DFT results

an unsupported (110) slab of rutile SnO2 (space group P42/mnm) containing 4 cation layers (2×1 cell with per-face substitution 1 × (3 O ⟶ 2 N), 43 Å² cell area) was studied in r2SCAN+rVV10 (remark: not checked against measurements), where its mean bond length of N bound to 3 cations (at the surface) equals 2.05 Å, its mean Bader charge of N bound to 3 cations (at the surface) equals -1.48 e, its mean bond length of O bound to 2 cations (at the surface) equals 1.99 Å, its mean Bader charge of O bound to 2 cations (at the surface) equals -1.20 e, its mean bond length of O bound to 3 cations (at the surface) equals 2.11 Å and its mean Bader charge of O bound to 3 cations (at the surface) equals -1.29 e.